{"compound": "alpha-cristobalite SiO2 (101) surface carrying 4.9 × 10¹⁴ single silanols/cm²", "system": "band of the O-H stretch of OH bonded to Hf (the highest in wavenumber of 3 such; one mode per cell) at the reacting site before the step Hf-O-H* + GaMe3 → Hf-O-GaMe2* + CH4 (earlier: HfCl4 binds at O-H and loses Cl as HCl, then H2O replaces the grafted group's Cl with OH, releasing HCl (three times)), 1.6 nm² supercell", "method": "rev-vdW-DF2", "remark": "such values missed their lab check in r2SCAN+rVV10", "harmonic wavenumber [cm-1]": 3804}